crystal; space group; system; method; remark; result
Si impurity in a Σ7 [-111](321) symmetric tilt boundary of BCC Mo; -; substituting for Mo, 2.69 solute atoms per nm²; LAK + Landauer transport; "the same calculation in r2SCAN missed its lab check on pure metals' clean boundaries; the solute changed the boundary's structure; may not be converged"; "solute-induced increase in specific grain boundary resistance 0.378 fΩ m²; areal resistance 1.18 fΩ m²; average electron reflection coefficient 57.5 %; G/A (Landauer) 0.4871 ×10¹⁵ S/m²"
the aqueous cleavage of the In-O bond of In(OH)2(H2O)-OIn(OH)2(H2O) (a cluster model of In2O3) by HF2⁻ with NH4⁺; -; 3 further explicit waters, etchant at 1 mol/L, its parts already together, a path on which the metal first binds the new group; ωB97M-V/SMD//B3LYP-D4; "this method missed its lab check; the change with temperature is unreliable; rough, as its top isn't a saddle; the metal has fewer neighbors than in many solids, so may react far more easily than its film; the metal may hold too few waters; ωB97M-V's barriers on metals are below measured ones; forms with a further bridge, which can be much lower, were left out"; "Gibbs free energy of activation ΔG‡ at 80 °C for the greatest climb from the reactants or any previously reached minimum 47.7 kJ/mol; log10 of the pseudo-first-order Eyring rate constant per bond in s⁻¹ at 80 °C and 1 mol/L preassociated etchant 5.8"
sublimation Ti2(OiPr)4Cl4(s) → Ti2(OiPr)4Cl4(g); -; molecular crystal, space group P21/c, 2 formula units per primitive cell; rev-vdW-DF2; "this method missed its lab check on differences between like compounds; probably too high, as the crystal has no thermal expansion or disorder; a very soft mode may overstate the entropy and pressure"; entropy change on sublimation at 298 K and 1 bar 260 J/(mol K)
clean m-HfO2(-111); -; ligand transfer O* + BBr3 → O-BBr2* + Br*, which hands Br to a top Hf atom (originally bonded to 6 O), 1.31 nm² cell; r2SCAN+rVV10; not checked against measurements; "E_ads of the reactant prior to reaction (more negative = stronger binding) -3.19 eV; ΔE_rxn (separated reactants → product) -3.19 eV"
(Al_Hf, V_O) defect pair at the 180° domain wall parallel to (010) in the polar orthorhombic Pca2₁ phase of HfO2; -; with the tetragonal pattern kept and the polar layers in register, charge +1, defect at (0, 0, 0) and (0.25, -0.25, -0.25) of the non-polar parent's cell, 3-fold O site, one defect per 53 Å² of wall, wall moving with oxygen staying in its cation tetrahedron; r2SCAN+rVV10; "not checked against measurements; uncorrected for its images' field, which can attract the wall"; "migration barrier for the domain-wall step through the defect, easier direction 0.048 eV; domain-wall step barrier through the defect, harder direction 0.128 eV; overall activation energy for the domain wall to cross the defect, easier direction 0.604 eV; overall barrier to wall passage through the defect, higher-barrier direction 0.661 eV"
c-boron nitride; -; Mo_B, charge +1, 2 unpaired electrons, no free-carrier scattering, 1e20 defects/cm³; HSE06 (partly with r2SCAN force constants) + T-matrix and Boltzmann transport; "the same calculation in r2SCAN missed its lab check on dopants that give free carriers; the defect's scattering is probably a little low; leaves out scattering by the defect's spin or reorientation; from a small supercell, whose images affect the defect strongly"; "lattice thermal conductivity reduction at 300 K 63 %; defect contribution to the thermal resistivity at 300 K 1.9 m K/kW"
the reaction NH2* + O* → NH* + OH* on Ni-terminated δ-Ni2Si(100) (axes b < a < c); -; -; RPBE//rev-vdW-DF2; a lower minimum lies just before the saddle; Ea relative to separately adsorbed reactants 0.89 eV
electron-attachment-induced NH3 loss from gas-phase TiCl3(NH3) giving TiCl3⁻; -; -; PBE0-D3(BJ)//ωB97X-D3(BJ); not checked against measurements; thermodynamic threshold energy at 0 K -0.77 eV
Si-C bond breaking in the Si(OH)3-CH2SiH3 model cluster for SiC or SiCO (etchant: HF, solvent: water); -; 3 further explicit waters, etchant at 1 mol/L, dissociative path; ωB97M-V/C-PCM//B3LYP-D4; "this method missed its lab check; the change with temperature is unreliable"; log₁₀(k_TST/s⁻¹) per bond (80 °C, [etchant] = 1 M) -12.5
a-Al2O3 (7.2 OH/nm²); -; "Si atom (in C3H7Cl2Si; bonded to C and 2 Cl, and to O of the surface) of reacted Si(nPr)Cl3 (split into C3H7Cl2Si (on O) and Cl (with no bond to the surface)), coverage 0.90 per nm²"; r2SCAN ΔSCF on r2SCAN+rVV10 geometries; "its lab check passed, but had no case like this; one small patch, and a learned potential made the glass; the surface is metastable, as it has a lower form; other products may be lower"; Si 2p3/2 binding energy (referenced to the vacuum level of the adsorbate-free surface, calibrated to one measured line) 108.03 eV
the gas-phase dissociation SeCl(SMe) → Se(SMe) + Cl; -; -; CCSD(T)//ωB97X-D3(BJ); not checked against measurements; ΔE_diss(0 K) 2.33 eV
amorphous InGaZnO4 of low density (5.24 g/cm³); -; "O atom (bonded to 2 In and 2 Ga; 2.77 Å from the defect) at an O vacancy holding one H (charge -1; as H on metal; the missing O was bonded to 2 Ga and 1 Zn; nearest metals Ga at 2.0 Å, Ga at 2.2 Å, In at 2.6 Å, Zn at 2.6 Å and Ga at 3.3 Å)"; DFT (r2SCAN); "not checked against measurements; a learned potential made the glass; it may ionize in a larger cell; metals trap two of the electrons, and in HSE06 such forms are almost never as stable as charge +1; without the cell's charged background, about 0.2 eV higher per unit of positive charge; with the core hole its sign may differ"; "O 1s BE shift (initial state only) vs. mean O BE of the defect-free film 0.44 eV; O 1s binding energy shift in the initial-state approximation, relative to the same atom without the defect 0.14 eV"
WSi2 (tungsten silicide); #139; Cu diffusion via vacancies, on Si's site, paired with a vacancy of Si, rich limits set by the pure elements or spontaneous vacancies, ignoring other compounds; PBEsol on r2SCAN geometries; "the same calculation in r2SCAN missed its lab check; may not be converged with the cell's size; diffusion in real samples may be far faster"; "Ea for diffusion, equilibrium cv, W-rich 2.72 eV; Ea for diffusion, equilibrium cv, Si-rich 3.39 eV"
dehydrated amorphous SiO2 with strained, exposed Si sites and 1.4 free OH/nm²; -; "C atom (in C6H16HfN2; bonded to 3 H and N; C-N 1.47 Å) of reacted Hf(NEtMe)4 (split into C6H16HfN2 (on O and Si) and 2 × C3H8N (on Si)), coverage 0.69 per nm²"; HSE06 ΔSCF on r2SCAN+rVV10 geometries; "not checked against measurements; one small patch, and a learned potential made the glass; the surface is metastable, as it has a lower form; other products may be lower"; XPS chemical shift of C 1s referenced to C bonded to 3 H and one N in TEMAHf vapor -0.09 eV
amorphous 4:2:3 indium-gallium-zinc oxide; -; "O atom (neighbours Ga at 1.93 Å (which has 5 O), Zn at 1.93 Å (4 O), In at 2.13 Å (5 O); 3.11 Å from the defect) at an O vacancy holding two H (charge 0; as two H on metals; the missing O was bonded to 4 In; nearest metals In at 2.1 Å, In at 2.2 Å, In at 2.6 Å, In at 2.6 Å and In at 3.3 Å)"; LAK ΔSCF on r2SCAN geometries; "not checked against measurements; a learned potential made the glass"; O 1s binding energy relative to the average for oxygen in the defect-free film -0.69 eV
HfZrO4 (hafnium zirconate); #7; C_O-H_i associate, an ordered alloy, in its lowest form at each charge; hybrid DFT (HSE06); not checked against measurements; "relaxation volume in charge state -3 with the Fermi level at the valence band maximum 11.5 Å3; relaxation volume in charge state -3 with the Fermi level at the conduction band minimum 6.2 Å3; biaxial strain coefficient of the formation energy ((001) plane, tensile strain positive) in charge state -3, Fermi energy at the valence-band maximum -137 meV/%; strain sensitivity of the charged-state formation energy at the VBM, q = -3, uniaxial tensile stress along [100], signed per unit tensile strain 37 meV/%"
amorphous 2:2:1 indium-gallium-zinc oxide; -; Ga atom (bonded to 4 O at 1.81 to 1.88 Å), defect-free, quenched sample 3; LAK on r2SCAN geometries; "such values missed their lab check; a learned potential made the glass"; ⁷¹Ga quadrupole coupling constant (C_Q) -21.6 MHz
pseudomorphic Rh/Al(111); -; 1 monolayer; r2SCAN+rVV10; -; "vacuum level relative to the Fermi level 4.63 eV; nearest-neighbor distance from the first layer to substrate Al 2.44 angstrom; surface-layer spin moment per atom, magnitude, from Hirshfeld analysis 0.00 μ_B; surface d-band center vs. EF, top layer -1.78 eV"
the aqueous cleavage of the Si-C bond of Si(OH)3-CH2SiH3 (a cluster model of SiC or SiCO) by HF2⁻; -; 2 further explicit waters, etchant at 1 mol/L, an alternative to the lowest path found, dissociative path; LC-ωPBE-D3(BJ)/SMD//B3LYP-D4; this method missed its lab check; Gibbs free energy of activation ΔG‡ at 25 °C for the greatest climb from the reactants or any previously reached minimum 175.7 kJ/mol
4H-carborundum; #186; Mn_Si, 4H polytype, charge 0, spin 3/2, on the hexagonal site of Si, about C3v symmetry; DD-PBE0 on HSE06 geometries; may be spin-contaminated; "spin population summed over all C atoms -0.33 electrons; spin population summed over all Mn atoms 3.13 electrons; spin population summed over all Si atoms 0.19 electrons"
amorphous Ga2O3; -; "O atom (bonded to 3 Ga; 2.80 Å from the defect) at an O vacancy holding one H (charge -1; as H on metal; the missing O was bonded to 3 Ga; nearest metals Ga at 1.7 Å, Ga at 1.9 Å, Ga at 2.3 Å, Ga at 3.4 Å and Ga at 3.6 Å)"; LAK on r2SCAN geometries; "such values missed their lab check; a learned potential made the glass; metals trap two of the electrons, and in HSE06 such forms are almost never as stable as charge +1"; ¹⁷O QCC (C_Q) 3.32 MHz
H-terminated Ge(110) (one H per surface Ge atom); -; etch step (*Ge)(*GeH)2GeH + HF(g) → (*Ge)(*GeH)GeHF + *GeH2 (HF breaking the Ge-Ge chain bond), 1.36 nm² cell; rev-vdW-DF2//r2SCAN+rVV10; not checked against measurements; "E_ads = E(surface + reactant) − E(surface) − E(reactant) -0.15 eV; ΔE (separated reactants → product) 0.60 eV"
CH3C adsorbed on Si-terminated NbSi2(10-12); -; -; r2SCAN+rVV10//rev-vdW-DF2; the same calculation in rev-vdW-DF2 missed its lab check; ΔEf [CH4(g)/H2(g) reference] 1.51 eV
zinc blende Al0.75Sc0.25N doped with Ti on 12.5% of cation sites, charge-compensated by cation vacancies on 4.17% of cation sites; -; stress-free, one quasi-random Al28Sc12Ti6N48 cell; r2SCAN+rVV10; not checked against measurements; energy above the wurtzite phase 119.2 meV per formula unit
amorphous 2:1:1 indium-gallium-zinc oxide; -; O atom (bonded to 2 In and 1 Ga at 1.85 to 2.15 Å), defect-free, quenched sample 1; r2SCAN with semicore states; "such values missed their lab check; a learned potential made the glass"; ¹⁷O QCC (C_Q) 4.45 MHz
RuH2(PF3)* dissociation to RuH2* + PF3* over the Ru/Si-terminated CsCl-type RuSi(110) slab; -; -; harmonic transition-state theory on r2SCAN+rVV10//rev-vdW-DF2; "the same calculation in rev-vdW-DF2 missed its lab check on barriers; no saddle was found on the path"; "log10 of the forward rate coefficient in s⁻¹ at 200 °C 6.5; log10 of the forward rate coefficient in s⁻¹ at 300 °C 7.8; log10 of the forward rate coefficient in s⁻¹ at 400 °C 8.7; log10 of the reverse reaction rate per site in s⁻¹ at unit coverages and 300 °C 9.3"
the reaction RuCl2* → RuCl* + Cl* on Ru(0001); -; -; harmonic transition-state theory on RPBE//rev-vdW-DF2; -; "log10 of the forward rate coefficient in s⁻¹ at 200 °C 8.6; log10 of the forward rate coefficient in s⁻¹ at 300 °C 9.3; log10 of the forward rate coefficient in s⁻¹ at 400 °C 9.8; log10 of the reverse reaction rate per site in s⁻¹ at unit coverages and 300 °C 4.8"
Si2N2O; Cmc21; N on O's site next to O on N's site, charge -2, C1 symmetry, atom: the defect's O, with 2 Si as neighbours; RPBE at r2SCAN's lattice; the structure may be metastable in r2SCAN; highest single-atom vibrational wavenumber with all other atoms frozen 546 cm⁻¹
CO adsorbed on Ir(111)-(2×2)-O with 0.25 ML O in fcc hollows; -; coverage 0.98 per nm², intact; rev-vdW-DF2; -; length of the shortest adsorbate-to-surface C-Ir bond 1.85 angstrom
wurtzite zinc monoxide; -; N_i, charge +1, spin 1, about Cs symmetry, nucleus: N with 1 O at 1.25 Å and 2 Zn at 2.07 Å, part of the defect and with the most spin; r2SCAN on HSE06 geometries; in a test radical the isotropic part was over 25% off the all-electron value; "isotropic ¹⁴N hfcc 35.1 MHz; ¹⁴N dipolar HFCC A_dip (A∥ = A_iso + 2A_dip) -16.7 MHz"
gas-phase electron-impact dissociative ionization e + CF3CF=CHF → F⁺ + CF3CCHF + 2e; -; parent molecule: (Z)-1,2,3,3,3-pentafluoropropene; r2SCAN-D4//ωB97X-D3(BJ); -; thermodynamic threshold energy at 0 K 22.60 eV
amorphous In-Ga-Zn oxide (In:Ga:Zn = 5:1:3); -; "Zn atom (bonded to 4 O; to 5 O without the defect; 3.71 Å from the defect) at interstitial H (charge -1; as H on metal; nearest metals In at 1.8 Å, Zn at 1.9 Å, In at 2.3 Å, Ga at 2.5 Å and Zn at 3.4 Å)"; DFT (r2SCAN); "such values missed their lab check; a learned potential made the glass; usually not the lowest form at this charge"; "⁶⁷Zn quadrupole coupling constant (C_Q) -27.0 MHz; quadrupolar asymmetry parameter ηQ 0.56"